First-principles data

1. hexagonal SrRh6Ge3Si (space group No. 187), indium on the silicon site, 1-in-6 replacement: r2SCAN energy of substitution 2.71 eV